CoNiAl2 (P4/mmm), (110) surface, 8.0 Å film / PET-OMat-S (machine-learned potential) / specific surface energy: 1.77 J/m^2
ordered Sn0.5Ge0.25Si0.25, (010) slab, ca. 8 Å thick, in the ordered crystal's own setting, outermost Ge sites occupied by C / r2SCAN (remark: doubtful) / density of states within about 0.2 eV of the Fermi energy: 0.311 states/eV per atom